r²SCAN predicts that tetragonal NaLi2Ti4O8 (P-4m2, no. 115) has a volume of 9.6 Å³ per atom.